DFT results

Calculations on the reaction MoO2Br* + H2 → MoHOBr(OH)* on methylated amorphous SiO2 (a model of SiOCH), with 2.8 Si-CH3 and 1.4 OH per nm², carrying the product of O-H* + MoO2Br2 → O-MoO2Br* + HBr (1.45 nm² cell, gas at 10 Pa) with transition-state theory on optB88-vdW//r2SCAN+rVV10 (remark: not checked against measurements; one patch of a glass that a learned potential made; the slab may have a lower form; with estimated vibrations) yield a log10 of the rate constant from the adsorbed state in s⁻¹ at 250 °C of -6.2.